Simulation summary

crystal & method & remark & work of separation [J/m²] \\
\hline
the Σ57 (558)[1-10] symmetric tilt grain boundary in bcc Nb & PBEsol & not checked against measurements; may depend on the cell's size & 4.46 \\
Σ3 (111)[1-10] symmetric tilt grain boundary in fluorite CoSi2 & PBEsol & not checked against measurements; may include another fault beside the boundary; a lower structure may exist; the cut leaves faces that lie above the crystal's plain ones & 3.23 \\